{"compound": "epsilon-titanium(II) oxide", "system": "tantalum substituting for titanium (Ta_Ti) (6-fold site), 1 of 18 replaced", "method": "r2SCAN+SOC", "substitution energy [eV]": 2.49}
{"compound": "ordered Sn0.125Ge0.125Si0.75", "space_group": "P3m1", "method": "HISS", "calculated maximum bandgap in the neighbourhood of the Fermi energy [eV]": 0.632, "calculated energy separation between the highest filled and lowest empty states [eV]": 0.632}
{"compound": "ScHfIr2", "space_group": "I4/mmm", "system": "(100) surface plane, 6.6 Å thick layer", "method": "r2SCAN+D3(BJ)", "calculated band gap [eV]": 0.00}
{"compound": "Co8Al", "space_group": "I4/mmm", "method": "PBEsol", "B0 [GPa]": 221}
{"compound": "ordered CaPdAl2Si0.5Ge0.5", "space_group": "Amm2", "method": "HSE06", "formation enthalpy [eV per atom]": -0.76}
{"compound": "BaAg2Al", "space_group": "R-3m", "system": "(10-10) surface, 7.9 Å film", "method": "HSE06", "E_vac − EF [eV]": 3.44}
{"compound": "ullmannite-type IrSbSe", "space_group": "P213", "system": "(001) surface, 9.3 Å film", "method": "GW (G0W0@r2SCAN)", "calculated minimum direct band gap [eV]": 1.051}
{"compound": "CoPSe (cobalt phosphoselenide)", "space_group": "P213", "system": "(001) surface plane, 8.3 Å thick layer", "method": "PBEsol", "ionization potential [eV]": 4.92}
{"compound": "InBiO2", "space_group": "R-3m", "system": "lead substituting for indium (Pb_In), 1 of 7 replaced", "method": "OFR2", "remark": "doubtful: it includes the strain energy of another functional's geometry", "substitution energy [eV]": 1.67}
{"compound": "Y4ScSe7", "space_group": "Cm", "system": "phosphorus substituting for selenium (P_Se) (site 5 of 7), 1 of 21 replaced", "method": "r2SCAN", "mean density of states in a window of roughly ±0.4 eV centred on EF [states/eV per atom]": 0.168}
{"compound": "YCu4Ga6", "space_group": "P-6m2", "system": "silicon substituting for gallium (Si_Ga) (12-fold site), 5.56% Si doping", "method": "r2SCAN+SOC", "mean density of states in a window of roughly ±0.4 eV centred on EF [states/eV per atom]": 0.298}
{"compound": "HfMo2O8 (hafnium molybdate)", "system": "neutral oxygen vacancy (V_O) (2-fold site) in a sheet, vs. pure elements, 33 atoms/cell", "method": "PBEsol", "remark": "doubtful: the cell isn't fully relaxed", "formation enthalpy [eV]": 5.25}